{"formula": "Cs₇Fe₄S₈", "sg": "Cc", "xc": "r2SCAN+rVV10", "volume [Å³ per atom]": 31.1}
{"formula": "NiPdZn5", "sg": "P4/mmm", "xc": "r2SCAN", "volume [Å³ per atom]": 14.2}
{"formula": "Mg₅PdZn₂", "sg": "I4/mcm", "xc": "r2SCAN", "volume [Å³ per atom]": 18.6}
{"formula": "La₅Ag₄", "sg": "C2/m", "xc": "r2SCAN", "volume [Å³ per atom]": 30.3}